First-principles data

Formula, Symmetry, Theory, Result
Yb4H4Br3Cl, I4mm, r2SCAN meta-GGA, formation enthalpy -1.57 eV atom⁻¹
Pr2O2S, "P-3m1, No. 164", MVS, "near-Fermi-level density of states (DOS, window half-width ≈ 0.2 eV) 0.644 states/eV per atom; spin polarization near EF 100 %; largest single-site spin moment (m_max) 1.860 μ_B"